Calculated properties

According to PBEsol, In4SiGeS2Te4 (space group Amm2, #38) has an atomic volume of 25.7 Å^3/atom. At the MACE-MPA-0 (machine-learned potential) level, NbPt6Ni2 (space group C2/m, #12) (remark: without LO-TO splitting) shows a highest optical phonon frequency at Γ of 207 cm-1. According to HSE06, the (110) surface of Ti2Ga3 (space group P4/m) (17.6 Å film) (remark: doubtful: it includes the strain energy of another functional's geometry) has a surface energy σ of 2.19 J/m². At the M08-SO level, a neutral vacancy on the Cd sublattice (V(Cd)) in MgCdZn2O4 (space group I-42m, #121) (32-atom host supercell) (remark: doubtful: the cell, or its vacuum, may be too small for this result) shows a calculated width of the largest electronic gap close to EF of 4.520 eV and a calculated HOMO-LUMO energy gap ΔEHL of 4.520 eV. At the TPSS level, γ-Ba4Ta2O9 (space group P63/m, #176) shows a calculated width of the largest electronic gap close to EF of 4.284 eV and a calculated HOMO-LUMO energy gap ΔEHL of 4.284 eV. At the PBEsol level, Sc5AgSeS7 (space group R3m, #160) shows a me* of 0.61 m0. At the HSE06 level, the neutral H interstitial (H(i)) in Zr3C2 (space group R-3m, #166) (supercell size: 35 atoms, chemical potential limit: C-rich) (remark: doubtful: it includes the strain energy of another functional's geometry) shows an energy of formation of -0.79 eV. At the HSEsol level, Pb substituting for In in ScNi9In2 (space group C2/m) (1 in 6) (remark: doubtful: the cell isn't fully relaxed) shows a density of states N(E) averaged over approximately EF ± 0.4 eV of 0.340 states/eV per atom, a spin polarization near the Fermi level of -16.68 %, a net spin magnetic moment per cell of 17.04 μB and a maximum spin magnetic moment on a single atom of 0.843 μB. At the PBEsol level, BaRu2O8 (110) (space group C2/m, #12) (d_slab = 14.1 Å) shows a surface energy σ of 0.04 J/m². According to vdW-DF-C09, an atomically thin sheet of V3CrSe8 (space group R-3m, #166) (2-layer stack) has a calculated energy band gap of 0.00 eV. According to r²SCAN+rVV10, Cr replacing Mo (Cr(Mo)) (next to 9 Mo, 2 Ta and 3 Ti) in Ti3TaMo8 (space group Immm, #71) (1 out of 24) has a density of states N(E) averaged over approximately EF ± 0.4 eV of 0.743 states/eV per atom. According to vdW-DF3-opt1, MoNiAu2 (110) (space group P4mm, #99) (d_slab = 7.8 Å) has a density of states N(E) averaged over approximately EF ± 0.2 eV of 0.728 states/eV per atom. At the PBEsol level, Rb replacing Na (Rb(Na)) in NaMgLaWO6 (space group C2/m, #12) (1 out of 4) shows a substitution energy E_sub of 0.16 eV. According to PBEsol, a neutral vacancy on the Fe sublattice (V(Fe)) in Sr2RuFeO6 (space group C2/m, #12) (relative to the pure elements, supercell of 40 atoms) (remark: doubtful) has an energy of formation of 3.42 eV. According to HISS, the (110) surface of Y5P4S (space group I4/m) (12.5 Å film) (remark: doubtful: it includes the strain energy of another functional's geometry) has a surface energy σ of 1.38 J/m². According to HSE06, Pd replacing Ag (Pd(Ag)) in SrAu2Ag2 (space group I4/mmm, #139) (1 out of 10) has a substitution energy E_sub of -0.47 eV. At the HISS level, a neutral N interstitial in HfPt6Ga (space group P4/mmm) (32-atom cell) shows a density of states N(E) averaged over approximately EF ± 0.4 eV of 0.294 states/eV per atom. According to r2SCAN, a neutral Ta-on-Hf antisite (Ta(Hf)) (site 3 of 4) in Hf4TaSSe9 (space group P1, #1) (30-atom host supercell) has a density of states N(E) averaged over approximately EF ± 0.4 eV of 0.219 states/eV per atom. At the r2SCAN level, La3YSc2O6 (space group C2/m, #12) shows a mean Y–neighbor distance (2 nearest neighbors) of 2.142 Å and a mean Sc–neighbor distance (2 nearest neighbors) of 2.018 Å. At the mBJ level, a neutral native Cl interstitial (Cl(i)) in Na3InCl6 (space group R3, #146) (30-atom host supercell) shows a calculated HOMO-LUMO energy gap ΔEHL of 2.446 eV. According to r²SCAN+D3(BJ)-ATM, a neutral Pd vacancy in MgLa2Pd2 (space group P4/mbm) (30-atom cell, from the pure elements) has an energy of formation of 1.80 eV. At the r2SCAN level, Ni replacing Fe (Ni(Fe)) in FeIr5 (space group P4/mmm, #123) (1 out of 8) (remark: doubtful) shows a substitution energy E_sub of 0.15 eV. At the LDA level, a neutral C-on-Cu antisite in Cu2PtC6N8H6 (space group P-3m1) (69-atom cell) shows a net spin magnetic moment per cell of 0.999 μB and a maximum spin magnetic moment on a single atom of 0.469 μB. According to PBEsol, Zn4SiGe3O12 (space group R3, #146) has a me* of 0.25 m0. At the HISS level, RbSrCl3 (001) (space group Pnma, #62) (d_slab = 15.2 Å) shows an EA of 1.57 eV. According to PET-OMat-S (machine-learned potential), HfFe4Ni (space group F-43m, #216) has a mixing enthalpy with respect to F-43m HfFe5 and F-43m HfNi5 of 44.79 meV/atom, a Poisson's ratio (Voigt–Reuss–Hill average) of 0.281, a longitudinal sound velocity vl (polycrystalline) of 4.987 km/s, a shear sound speed (polycrystalline) of 2.753 km/s and a Debye temperature ΘD from the average sound velocity of 391.6 K. At the optPBE-vdW level, Y6Ni2Li3CuAl6 (space group P-6, #174) shows a density of states N(E) averaged over approximately EF ± 0.4 eV of 0.807 states/eV per atom. At the HSE06 level, Sc3Ru2IrAl3 (10-10) (space group P-62m, #189) (d_slab = 11.7 Å) (remark: doubtful: it includes the strain energy of another functional's geometry) shows a surface energy σ of 1.64 J/m². At the HSE06 level, MgRh3In2 (110) (space group P4/mmm, #123) (d_slab = 9.0 Å) shows a calculated energy band gap of 0.00 eV. At the PBEsol level, a neutral native O interstitial (O(i)) in CaBi2ZrO6 (space group R3, #146) (relative to the pure elements, supercell of 30 atoms) shows an energy of formation of 0.56 eV. According to r2SCAN, Cr2GaN (11-20) (space group R3m, #160) (d_slab = 4.2 Å) (remark: doubtful: differences from other cells or methods may come from unequal k-meshes, smearings or other settings) has a maximum spin magnetic moment on a single atom of 2.976 μB. At the mBEEF level, AlGe9Si2 (space group P1, #1) (intermediate defect pair) (remark: doubtful: it includes the strain energy of another functional's geometry) shows a defect pairing energy (negative when pairing is favourable) of 0.099 eV.